With r²SCAN, we obtain for a Ga atom (bonded to 4 O; 3.32 Å from the defect) at an O vacancy (charge +2; the missing O was bonded to 3 In; nearest metals In at 2.2 Å, In at 2.3 Å, In at 2.6 Å, Ga at 3.3 Å and Zn at 3.7 Å) in underdense amorphous InGaZnO4 of density 4.75 g/cm³ (remark: such values missed their lab check; a learned potential made the glass; includes a lasting rearrangement of the glass) a quadrupole coupling C_Q of ⁷¹Ga of -10.0 MHz and a field-gradient asymmetry η of 0.66.
Calculations on one Ne atom in methylated silica glass (SiCOH) with three Si atoms for every two methyl groups (simulation cell Si27C18O45H54) (at one cell's bottleneck, centred 1.88 Å from the nearest atom of the undisturbed glass, closest contact Ne to H 2.09 Å, at the transition state) with r2SCAN+rVV10 (remark: the glass is a bond-switching model) yield a harmonic wavenumber of the guest with the glass held still (highest mode) of 210 cm-1 and a harmonic wavenumber of the guest with the glass held still (2nd highest mode) of 110 cm-1.
With ωB97M(2)//PBE0-D3(BJ), we obtain for the gas-phase reaction IrCp(CO)(OH2) → IrCp(CO) + H2O (remark: not checked against measurements; a ground state's spin is unsure) a bond dissociation enthalpy at 298 K of 94.8 kJ/mol.
Calculations on Os substituting for Si (Os_Si) in low quartz (silica) (net spin 0 μB at charge 0 and 1 μB at charge -1, in a metastable form at charge -1) with DD-r2SCAN (remark: the spin is unsure; a lower electronic state was found) yield a transition level above valence band (0/-1) of 6.61 eV and a transition level below conduction band (0/-1) of 3.97 eV.
With r²SCAN, we obtain for a Ga atom (bonded to 5 O; 2.43 Å from the defect) at interstitial H (charge +1; as a hydroxyl; nearest metals Ga at 2.4 Å, Ga at 2.5 Å, Zn at 2.8 Å, Zn at 2.9 Å and Zn at 3.3 Å) in amorphous GaZnO_x (Ga/Zn = 2/1) (remark: such values missed their lab check; a learned potential made the glass; includes a lasting rearrangement of the glass) a quadrupole coupling C_Q of ⁷¹Ga of 16.0 MHz and a field-gradient asymmetry η of 0.80.
Calculations on a C atom (bonded to 4 Si at 1.88 to 1.89 Å; 6.1 Å into the 3C-SiC from the interface) in a stack of SiO2 on 3C-SiC(001) with PBEsol ΔSCF on HSE06 geometries (remark: atoms' shifts narrowly missed their lab check; one small model of the interface) yield a core-level C 1s binding-energy shift (relative to the mean line inside the 3C-SiC) of 0.00 eV, an initial-state part of the C 1s shift (relative to the mean line inside the 3C-SiC) of 0.00 eV and a final-state (screening) part of the C 1s shift (relative to the mean line inside the 3C-SiC) of 0.00 eV.
With ωB97M-V//PBE0-D3(BJ), we obtain for the gas-phase reaction Cu(NEt2) → Cu(NHEt) + C2H4 (remark: not checked against measurements; the program warned about an electronic state) an activation enthalpy at 298 K (one step) of 235.6 kJ/mol, a Gibbs energy of activation at 298 K and 1 bar (one step) of 235 kJ/mol, a Gibbs energy of activation at 500 K and 1 bar (one step) of 235 kJ/mol and a Gibbs energy of activation at 700 K and 1 bar (one step) of 234 kJ/mol.
Calculations on CH3(ads) on O-precovered Ru(0001) with an O areal density of 13.8 × 10^14 cm⁻² (1.02 nm² cell) with rev-vdW-DF2 yield a net Bader charge on the adsorbate of -0.01 e, a work function change on adsorption of -0.32 eV and a highest harmonic wavenumber of the adsorbate of 3114 cm-1.
Calculations on a C atom (in C2H5Zn; bonded to 2 H, C and Zn) of reacted ZnEt2 (split into C2H5Zn (on Rh) and C2H5 (on Rh)) on bare Rh(111) (coverage 1.01 per nm²) with PBEsol ΔSCF on r2SCAN+rVV10 geometries (remark: not checked against measurements; other products may be lower; a charge-transfer final state, so the main line may lie higher) yield a core-level C 1s binding-energy shift (relative to C bonded to 2 H, C and Zn in gaseous ZnEt2, after adding the adsorbate-free surface's work function) of -1.21 eV.
Calculations on cubic zinc-blende GaN with 2.08% of the cations substituted by Li and 4.17% by Zr (stress-free, one quasi-random Ga45Zr2LiN48 cell) with r2SCAN+rVV10 yield an effective coordination number of N of 4.0 and a mean bond length of N of 1.952 Å.
With r2SCAN+rVV10, we obtain for the reaction Si-H* + HfCl4 → Si-Cl* + HfHCl3 (ligand's swap with surface hydrogen) on Si(100)-(2×1), with one H on each dimer atom (1.18 nm² cell) a Si-Cl distance at the transition state (a bond that the reaction forms) of 2.27 Å, a Hf-H distance at the transition state (a bond that the reaction forms) of 1.89 Å, a Si-H distance at the transition state (a bond that the reaction breaks) of 1.92 Å, a Hf-Cl distance at the transition state (a bond that the reaction breaks) of 2.59 Å and a lower bound on the transition state's imaginary frequency of 33 cm-1.
Calculations on gas-phase abstraction from SiCl(CH3)3 by atomic hydrogen to form SiCl(CH2)(CH3)2 and H2 with transition-state theory with Eckart tunneling on PBE0-D3(BJ)//ωB97X-D3(BJ) yield a log10 of the rate constant in cm³ molecule⁻¹ s⁻¹ (100 °C, high-pressure limit) of -14.0, a log10 of the rate constant in cm³ molecule⁻¹ s⁻¹ (200 °C, high-pressure limit) of -13.3, a log10 of the rate constant in cm³ molecule⁻¹ s⁻¹ (300 °C, high-pressure limit) of -12.8 and a log10 of the rate constant in cm³ molecule⁻¹ s⁻¹ (400 °C, high-pressure limit) of -12.4.
With rev-vdW-DF2, we obtain for isolated H adatom on an unsupported SnO monolayer (remark: not checked against measurements) a formation energy when neutral (from H2 gas) of 1.20 eV.
With r²SCAN, we obtain for interstitial Ti in diamond-cubic Ge (space group Fd-3m) (in its lowest form at each charge) (remark: one charge would lose its carrier to a band) a transition level above valence band (+2/+1) of -0.04 eV, a pressure coefficient of the transition level's height above the valence band (+2/+1) of -17 meV/GPa and a pressure coefficient of the transition level's depth below the conduction band (+2/+1) of 63 meV/GPa.
With PBE0-D3(BJ)//ωB97X-D3(BJ), we obtain for the gas-phase ion-pair formation e⁻ + RuCp(SiH3)(CO)2 → RuCp(SiH3)(CO)⁻ (rearranged) + CO⁺ + e⁻ (remark: not checked against measurements) a thermochemical threshold energy at 0 K of 14.74 eV.
With r²SCAN, we obtain for the substitutional In-Rh pair (both on Cu sites) in Cu (copper) (space group Fm-3m) (108-site supercell, 3.55 Å apart, on lattice sites 3.57 Å apart, sharing 4 host neighbours) a shortest Rh-Cu distance of 2.56 Å and a displacement of Rh off the lattice site of 0.00 Å.
Calculations on the reaction CH3N(CH)CH2CN(CH3)CH3* + O* → CH3N(C)CH2CN(CH3)CH3* + OH* on Ni(111) with harmonic transition-state theory on rev-vdW-DF2 (remark: this method missed its lab check on barriers; a lower path, on which other bonds change too, may exist) yield a log10 of the forward rate constant in s⁻¹ (200 °C, per site at unit coverages) of 3.3, a log10 of the forward rate constant in s⁻¹ (300 °C, per site at unit coverages) of 5.1, a log10 of the forward rate constant in s⁻¹ (400 °C, per site at unit coverages) of 6.4 and a log10 of the backward rate constant in s⁻¹ (300 °C, per site at unit coverages) of 1.8.
With HSE06-D3(BJ)//r2SCAN+rVV10, we obtain for the reaction Hf* + F* + HNMe2(g) → Hf(NMe2)* + HF(g) at a top Hf atom (originally bonded to already come out onto the surface, 6.3 Å from its site, and has 6 F) on fluorinated m-HfO2(-111) with 18.3 F/nm² (in a rebuilt form of the surface, 1.31 nm² cell) (remark: not checked against measurements; the surface has many rebuilt forms, and lower ones may exist; the surface is metastable, as it has a lower form) a reaction energy of the ligand's uptake of 0.85 eV.
Calculations on a missing O atom at the (010) 180° domain wall of ferroelectric orthorhombic Hf0.5Zr0.5O2 (space group Pca2₁) (with the tetragonal pattern reversed and the polar layers in register, which is locally Pbca, cations ordered in planes that alternate along c, at +1% biaxial strain across the polar axis, charge 0, defect at (0.25, 0.25, 0.25) of the non-polar parent's cell, 4-fold O site, one defect per 53 Å² of wall) with r2SCAN+rVV10 (remark: not checked against measurements) yield a binding energy to the wall (positive if they attract) of 0.009 eV and a size of its energy difference between the two domains of 0.019 eV.
Calculations on a top Ti atom (originally bonded to 5 O) carrying 3 CF3COO (the surface has 3 H on its O atoms) on bare rutile TiO2(110) (1.15 nm² cell) with r2SCAN+rVV10 (remark: a state may be metastable; sensitive to the slab's thickness) yield a Bader charge of the Ti atom of 2.36 e, a total Bader charge of the ligands of -2.04 e, an outward displacement of the Ti atom of 1.80 Å, a length of the Ti atom's shortest bond to the surface of 1.85 Å and a number of the Ti atom's remaining bonds to the surface of 3.
Calculations on the reaction GaCl3(g) → GaCl2* + Cl* (dissociative adsorption; GaCl2 goes to the Ga atom and Cl to the As atom) at a threefold atom at the trench's edge and the dimer atom that it bears (bare Ga and bare As) on clean GaAs(001)-β2(2×4) (2.55 nm² cell) with RPBE//r2SCAN+rVV10 (remark: not checked against measurements) yield an adsorption energy before reaction (negative if bound) of -0.69 eV and a reaction energy (from the separated reactants to the product, at the best site found) of -0.12 eV.
Calculations on a layer of Cl* adatoms on Si-terminated HfSi(210) (axis convention b < c < a) (1.07 nm² cell) with rev-vdW-DF2 (remark: not checked against measurements; the surface itself rearranges) yield a mean formation energy per adsorbate (9.4 per nm², against Cl2(g)) of -2.03 eV.
Calculations on a peroxide defect (q = +2) formed by hole self-trapping in amorphous In-Zn oxide with In:Zn = 1:2 (on atoms within a few Å of an O site at the top of the valence band, originally bonded to Zn at 1.87 Å, Zn at 1.90 Å, Zn at 1.92 Å, Fermi level at the conduction band minimum, against the perfect film) with HISS (remark: a learned potential made the glass; not checked against measurements, and a related check on crystals missed; one site in one model) yield a formation energy (charge +2) of 3.30 eV.
With r2SCAN-D4//ωB97X-D3(BJ), we obtain for the vapor-phase conversion of WO2Cl2 and CO to WOCl2 and CO2 via oxygen transfer (remark: the same calculation in ωB97M-V missed its lab check on transition metals' reaction enthalpies; strong spin-orbit coupling is left out) a reaction enthalpy at 298 K of 120.2 kJ/mol.